Calculated properties

[rev-vdW-DF2] CHCHC on Rh(211): shortest bond from adsorbate C to surface Rh = 1.96 Å, longest C-C bond length within the adsorbate = 1.44 Å, C-H bond length within the adsorbate = 1.10 Å
[HSE] o-HfO2 (space group Pca2_1), nitrogen at the oxygen position complexed with a vacancy on the oxygen sublattice, charge 0, spin 1/2, on the O site with 3 Hf at a mean 2.10 Å and the O site with 4 Hf at a mean 2.18 Å, about C1 symmetry, nucleus: Hf with 6 O at 2.06 to 2.26 Å and 1 N at 2.14 Å, 6.39 Å from the atom with the most spin (remark: hardly checked against measurements for such a metal; the electron may be partly the host's own; the orbital term is left out, and may be large; the isotropic part lacks core polarization): principal ¹⁷⁷Hf hyperfine value (smallest in size) = 25.2 MHz, principal ¹⁷⁷Hf hyperfine value (middle in size) = 25.8 MHz, principal ¹⁷⁷Hf hyperfine value (largest in size) = 28.1 MHz
[DFT-LDA] rutile TiO2 with 2 Sc_Ti and 1 V_O per 8-f.u. cell, lowest arrangement found, (101) film clamped to the lattice of SnO2, space group P1, the ideal rutile cell's axes (remark: the same calculation in PBEsol on the r2SCAN+rVV10 structure missed its lab check): optical permittivity along a = 5.67, optical permittivity along b = 5.71, optical permittivity along c = 6.49
[GGA-PBEsol] cubic Cu (space group Fm-3m), tungsten as a solute on the (111) face, unreconstructed, with the A step (close-packed, with a square microfacet), on the vicinal (557) surface with terraces 12.4 Å wide, one W per 7.6 Å of step, with W in place of a step-edge Cu atom: magnetic moment of W = 0.8 μB
[PBEsol on r2SCAN+rVV10 geometries] free-standing fluorite (Fm-3m) CeO2(110) slab with 8 cation layers, with 2 H2O taken up on each face per 42 Å² cell (remark: not checked against measurements; sensitive to the arrangement of H): magnitude of the difference between its faces' vacuum levels = 0.00 eV
[HSE] alpha-quartz SiO2 (space group P3_221), gallium at the silicon position complexed with an interstitial hydrogen atom, charge -1, spin 1/2, about C1 symmetry, nucleus: O with 2 Si at 1.61 to 1.62 Å, 3.27 Å from the atom with the most spin (remark: this charge is never the stable one): principal ¹⁷O hyperfine value (smallest in size) = -13.4 MHz, principal ¹⁷O hyperfine value (middle in size) = -13.5 MHz, principal ¹⁷O hyperfine value (largest in size) = -18.2 MHz, core-polarization part of the isotropic ¹⁷O hyperfine coupling = 0.81 MHz
[optB88-vdW//r2SCAN+rVV10] unpassivated, adsorbate-free p(2x2) Si(100) with asymmetric surface dimers, methylsilane adsorbed, 1.18 nm² cell (remark: not checked against measurements): molecular adsorption energy (negative if bound) = -0.61 eV
[r²SCAN] amorphous mixed oxide of indium, gallium and zinc in the atomic proportions 1:1:2, In atom (bonded to 4 O and 1 H; to 5 O without the defect; 1.90 Å from the defect) at an O vacancy holding two H (charge +2; as one H on metal and a hydroxyl; the missing O was bonded to 2 In and 2 Zn; nearest metals Zn at 1.8 Å, In at 2.1 Å, In at 2.4 Å, Zn at 3.0 Å and Ga at 3.4 Å) (remark: such values missed their lab check, which had only other elements; a learned potential made the glass): quadrupole coupling C_Q of ¹¹⁵In = 164 MHz, field-gradient asymmetry η = 0.79
[r2SCAN+rVV10] Ru(acac)3 adsorbed on Ru(0001), with a full layer of H in fcc hollows, coverage 0.63 per nm², intact: net Bader charge on the adsorbate = 0.18 e, work function change on adsorption = -1.06 eV, magnitude of the adsorbate's Hirshfeld spin moment = 1.21 μB
[ωB97M-V//PBE0-D3(BJ)] the gas-phase reaction [BeMe2]2 → 2 BeMe2 (remark: not checked against measurements): dissociation enthalpy at 298 K = 64.6 kJ/mol, Gibbs energy of reaction at 298 K and 1 bar = 18 kJ/mol, Gibbs energy of reaction at 500 K and 1 bar = -13 kJ/mol, Gibbs energy of reaction at 700 K and 1 bar = -44 kJ/mol
[r2SCAN+rVV10] Nd-substituted polar orthorhombic Hf0.5Zr0.5O2 with Nd on 18.8% of cation sites and 4.69% of the O sites vacant to compensate it, stress-free, one quasi-random Hf13Zr13Nd6O61 cell (remark: the polar phase is strongly distorted): effective coordination number of Nd = 7.2, mean bond length of Nd = 2.388 Å, effective coordination number of Hf = 6.5, mean bond length of Hf = 2.129 Å, effective coordination number of Zr = 6.4, mean bond length of Zr = 2.140 Å
[r²SCAN] low-density amorphous InGaZnO4 (5.53 g/cm³), O atom (bonded to 3 In; 3.86 Å from the defect) at an O vacancy (charge +2; the missing O was bonded to 3 In; nearest metals In at 2.3 Å, In at 2.4 Å, In at 3.0 Å, Ga at 3.5 Å and In at 3.6 Å) (remark: not checked against measurements; a learned potential made the glass; includes a lasting rearrangement of the glass; without the cell's charged background, about 0.2 eV higher per unit of positive charge; with the core hole its sign may differ): initial-state O 1s binding-energy shift (relative to its element's mean in the defect-free film) = -0.85 eV, initial-state O 1s binding-energy shift (relative to the same atom without the defect) = -0.17 eV
[HSE] zinc-blende GaP (space group F-43m), vacancy of P, charge -2, spin 1/2, about C2 symmetry, nucleus: P with 4 Ga at 2.36 to 2.58 Å, 4.01 Å from the atom with the most spin, mean of 2 alike (remark: this charge is never the stable one): net spin on the atom (in its Voronoi cell) = 0.017 electrons, net s spin on the atom (in its PAW sphere) = 0.004 electrons, net p spin on the atom (in its PAW sphere) = 0.005 electrons, net d spin on the atom (in its PAW sphere) = 0.001 electrons
[scalar-relativistic r2SCAN] an isolated pair of neutral Se and Mo atoms, lowest electronic state found: highest occupied orbital energy (0.3 Å apart) = -3.81 eV, highest occupied orbital energy (0.35 Å apart) = -5.68 eV, highest occupied orbital energy (0.4 Å apart) = -5.60 eV, highest occupied orbital energy (0.45 Å apart) = -4.75 eV, highest occupied orbital energy (0.5 Å apart) = -3.93 eV, highest occupied orbital energy (0.6 Å apart) = -3.88 eV
[transition-state theory on HSE06-D3(BJ)//r2SCAN+rVV10] AlN(0001), with NH2 on three in four of the top Al atoms and NH3 on the rest, reaction N-H* + HfCp2Cl2 → N-Hf(C5H5)2Cl* + HCl (HfCp2Cl2 = dichlorobis(cyclopentadienyl)hafnium), 1.00 nm² cell, gas at 10 Pa (remark: r2SCAN+rVV10 missed its lab check on sticking probabilities; a higher saddle may lie on the way; an upper limit; the polar slab has an unscreened field): Arrhenius activation energy of the reaction from the adsorbed state (250 °C) = 1.69 eV, log10 of the rate constant of the reaction from the adsorbed state in s⁻¹ (250 °C) = -3.9, log10 of the reaction probability per collision (250 °C) = -14.8
[r2SCAN+rVV10] (110) face of tungsten with a half monolayer of atomic oxygen adsorbed in threefold hollow positions (2×1 periodicity), reaction aniline → NHPh* + H* (by N-H scission, on the surface's metal atoms), 1.13 nm² cell: Bader charge of the reacting W atom at the transition state = 0.53 e, Bader charge of the reacting N atom at the transition state = -1.18 e, Bader charge of the reacting H atom at the transition state = 0.06 e
[PBEsol ΔSCF on r2SCAN+rVV10 geometries] bare cubic TaN(100), distorted, C atom (bonded to N and 2 C) of intact adsorbed aniline, coverage 0.65 per nm² (remark: its lab check passed, but had no case like this; the thin slab distorts; the surface is metastable, as it has a lower form; the slab is probably too thin, so it may be 0.4 eV off): core-level C 1s binding energy (from the Fermi level, calibrated to one measured line) = 285.69 eV
[r2SCAN+rVV10] a shorted capacitor of polar (Pca21) Hf0.5Zr0.5O2 (111) between Cr(111) electrodes, 6 cation planes thick, ordered alloy, bcc Cr strained to fit the film, abrupt single-domain model, polarization counted from cubic fluorite (remark: not checked against measurements): mean out-of-plane polar cation-anion offset in the bulk = 0.17 Å
[B3LYP-D4/C-PCM with no outer waters] [Ce(HO2)(H2O)6]²⁺(aq), distorted square antiprismatic, doublet, ligand bound by 1 O and 1 OH, protonated at coordinated O; ligand, in any protonation state: peroxide: highest harmonic wavenumber = 3839 cm-1
[DD-RSH-CAM] tausonite (SrTiO3), interstitial chromium atom (remark: this charge state isn't settled): distance from the Cr atom to its nearest neighbour, O (charge +5) = 1.57 Å, distance from the Cr atom to its nearest neighbour, O (charge +4) = 1.66 Å, distance from the Cr atom to its nearest neighbour, O (charge +3) = 1.86 Å, distance from the Cr atom to its nearest neighbour, O (charge +2) = 1.94 Å
[rev-vdW-DF2] surface-bound CH2NH2 on PtSi (011) in the b < a < c axis setting, Si-terminated: shortest bond from adsorbate C to surface Si = 1.96 Å, shortest bond from adsorbate N to surface Si = 2.07 Å, C-H bond length within the adsorbate = 1.10 Å, C-N bond length within the adsorbate = 1.52 Å, N-H bond length within the adsorbate = 1.03 Å
[LAK on r2SCAN geometries] amorphous mixed oxide of indium, gallium and zinc in the atomic proportions 1:3:2, O atom (neighbours Ga at 1.86 Å (which has 4 O), Ga at 2.14 Å (5 O), In at 2.25 Å (4 O), In at 2.52 Å (4 O); 2.91 Å from the defect) at an O vacancy (charge +1; the missing O was bonded to 2 In, 1 Ga and 1 Zn; nearest metals In at 2.0 Å, In at 2.0 Å, Ga at 2.2 Å, Zn at 2.5 Å and Zn at 3.6 Å) (remark: not checked against measurements; a learned potential made the glass; this form is never the stable one in HSE06): isotropic ¹⁷O hyperfine coupling = -153 MHz, principal ¹⁷O hyperfine value (smallest in size) = -141 MHz, principal ¹⁷O hyperfine value (middle in size) = -142 MHz, principal ¹⁷O hyperfine value (largest in size) = -177 MHz
[r2SCAN on HSE06 geometries] β-Si3N4, silicon-on-nitrogen antisite complexed with a vacancy on the nitrogen sublattice, charge -3, spin 1/2, on the N site with 3 Si at a mean 1.74 Å and the N site with 3 Si at a mean 1.74 Å, about C1 symmetry, nucleus: Si with 3 N at 1.75 to 1.80 Å and 1 Si at 2.18 Å, 5.21 Å from the atom with the most spin: net spin on the atom (in its Voronoi cell) = 0.015 electrons
[PW6B95-D3(BJ)//ωB97X-D3(BJ)] gas-phase ligand-exchange reaction MoO2F2 + SiH2Cl2 → MoO2ClF + SiH2ClF (remark: not checked against measurements): activation enthalpy at 298 K (from separated reactants, singlet path) = 41.5 kJ/mol